DFT results

At the r2SCAN+rVV10 level, rs-GaN with 4.17 cation% Sc (no applied stress, one SQS realization with cell contents Ga46Sc2N48) shows a volume per cation site of 18.83 Å³.

According to PBEsol on rescaled r2SCAN geometries, a freestanding [111]-oriented nanowire, 0.42 nm in diameter, of Mo3Al (#223) (8 atoms per unit cell, composition Al2Mo6) (remark: this method missed its lab check on elements' work functions; partly reconstructed from the ideal cut) has a work function of 3.88 eV.

At the DLPNO-CCSD(T)/CBS//B3LYP-D4 plus ωB97M-V/SMD solvation level, Si–H bond scission by HF2⁻(aq) in the Si(OSiH3)3–H cluster representing the native oxide of Si (with 3 extra explicit water molecules and 1 M etchant, via an associative route) (remark: this method missed its lab check; in ωB97M-V/SMD it lies below a neighboring minimum, so is no barrier from that side) shows a Gibbs energy of the second transition state relative to the separated reactants (Si-O breaks, 25 °C) of 74.3 kJ/mol.

At the r²SCAN level, an O atom (bonded to 1 In, 1 Ga and 2 Zn; 4.00 Å from the defect) at interstitial H (charge -1; as a hydroxyl; nearest metals Zn at 2.2 Å, Zn at 2.3 Å, In at 2.5 Å, In at 2.6 Å and In at 2.7 Å) in InGaZnO4 quenched into the amorphous state at 270 K ps⁻¹ (remark: such values missed their lab check; a learned potential made the glass; metals trap two of the electrons, and in HSE06 such forms are almost never as stable as charge +1; includes a lasting rearrangement of the glass) shows a quadrupole coupling C_Q of ¹⁷O of 2.07 MHz and a field-gradient asymmetry η of 0.69.

At the r²SCAN level, O at an interstitial site in amorphous In-Zn oxide (In:Zn = 1:3 at. ratio) (charge 0, as a peroxide ion, with O bonded to Zn at 2.12 Å, In at 2.16 Å, and O bonded to Zn at 1.99 Å, Zn at 2.04 Å, Zn at 2.13 Å) (remark: a learned potential made the glass) shows a O-O bond length of 1.502 Å, a highest harmonic wavenumber of the defect's atoms, with the host held of 822 cm-1 and a mean Bader charge of that O of -0.71 e.

At the LAK on r2SCAN geometries level, a Zn atom (neighbours O at 1.93, 2.00, 2.15 and 2.17 Å; H at 1.73 Å; nearest metal Ga at 2.74 Å; 1.73 Å from the defect) at an O vacancy holding one H (charge 0; as H on metal; the missing O was bonded to 2 Ga and 1 Zn; nearest metals Ga at 1.8 Å, Zn at 2.0 Å, Ga at 2.4 Å, Zn at 2.5 Å and Zn at 3.1 Å) in amorphous multicomponent oxide with In, Ga and Zn cations in a mole ratio of 1:3:6 (remark: not checked against measurements; a learned potential made the glass; it may ionize in a larger cell; the isotropic part lacks core polarization; this form is never the stable one in HSE06) shows an isotropic ⁶⁷Zn hyperfine coupling of 68.9 MHz, a principal ⁶⁷Zn hyperfine value (smallest in size) of 64.5 MHz, a principal ⁶⁷Zn hyperfine value (middle in size) of 64.8 MHz and a principal ⁶⁷Zn hyperfine value (largest in size) of 77.2 MHz.

According to r²SCAN, migration of the hydrogen interstitial in NiAl (#221) (at the highest-energy saddle point for 3D diffusion, H coordinated by 1 Ni and 2 Al) has a shortest H-Ni distance of 1.53 Å, a shortest H-Al distance of 1.73 Å, a distance of H from the nearest ideal Ni site of 1.48 Å and a length of H's hop of 2.02 Å.

At the HSE06 level, a near-interface N dangling bond back-bonded to two Si and one Ga for Si3N4 on polar GaN faces (1.1 Å into the amorphous Si3N4 from interface 1, the Ga face, (0001), of GaN against Si3N4, total charge 0, reaction: N• + H2 → N-H + H) (remark: one path at one site in one model; the released atom ends up bonded, not free; an end point may not be fully relaxed; not checked against measurements) shows an energy of the initial state relative to the neutral dangling bond alone and H2 in the gas of 1.86 eV and a reaction energy from separated reactants to separated products of 0.34 eV.

According to ωB97M-V//ωB97X-D3(BJ), gaseous RuO3⁻ (anion of: ruthenium trioxide) has a ground-state spin multiplicity of 2.

At the ωB97X-D3(BJ) level, gaseous Zn(OH)(iPr-amd)⁻ (doublet, anion of: (N,N'-diisopropylacetamidinato)(hydroxo)zinc) (remark: the ion is at best metastable) shows a Hirshfeld charge on the Zn atom of 0.05 e, a Hirshfeld charge on the hydroxo ligand of -0.47 e, a Hirshfeld charge on the N,N'-diisopropylacetamidinato ligand of -0.59 e, a Hirshfeld spin population on the Zn atom of 0.75, a Hirshfeld spin population on the hydroxo ligand of 0.09 and a Hirshfeld spin population on the N,N'-diisopropylacetamidinato ligand of 0.16.

At the PBE0-D3(BJ) on r2SCAN+rVV10 geometries level, the reaction Si-N + H2O → Si-OH + H-N of one molecule with one Si-N bond in a-SiCN:H (39 at.% H, Si36N22C28H54) (single representative site, d(Si–N) = 1.77 Å, attacked Si coordination: 1 N + 3 C, leaving N coordination: 3 Si, ∠Si–N–Si = 113° and 119° to the breaking bond) (remark: barely checked against measurements; the glass is a bond-switching model; probably about 0.2 eV too low, to judge by coupled cluster on molecules) shows a transition-state energy (relative to the free gas and the empty glass) of 1.77 eV and an activation barrier (from the molecule's lowest state beside the bond) of 2.21 eV.

According to r2SCAN-D4/SMD//B3LYP-D4 with no outer waters, the aqueous conversion of [MoOF(OH)4]²⁻ (distorted octahedral, doublet) to [MoO2F(OH)2]²⁻ (trigonal bipyramidal, doublet) (balanced by liquid water) (remark: not checked against measurements) has a standard Gibbs energy change at 25 °C of -1.4 kJ/mol.

At the r²SCAN level, the Hf_Si–H_i center in low quartz (SiO2) (charge -1, atom: Hf with 1 H at 1.90 Å and 4 O at 1.95 to 1.99 Å, part of the defect) shows a Bader charge of Hf (ground state) of 2.52 e.

According to scalar-relativistic MP2, an isolated pair of neutral Tl atoms (lowest electronic state found, relative to the separate atoms) (remark: not checked against measurements; lacks spin-orbit coupling, which matters here) has an interaction energy (2 Å apart) of 4.579 eV, an interaction energy (2.2 Å apart) of 1.050 eV, an interaction energy (2.4 Å apart) of -0.420 eV and an interaction energy (2.6 Å apart) of -0.956 eV.

According to PBE0-D3(BJ), the gas-phase reaction MoF5 + NH3 → MoF4(NH2) + HF has a magnitude of the transition state's imaginary frequency of 141 cm-1, a N-H distance in the transition state (breaking bond) of 1.513 Å, a Mo-F distance in the transition state (breaking bond) of 2.338 Å, a F-H distance in the transition state (forming bond) of 1.006 Å and a Mo-N distance in the transition state (forming bond) of 1.992 Å.

At the ωB97M-V//ωB97X-D3(BJ) level, the Ge(SH) + SH dissociation channel of the isolated Ge(SH)2 molecule (remark: not checked against measurements) shows a bond dissociation energy at 0 K of 3.24 eV.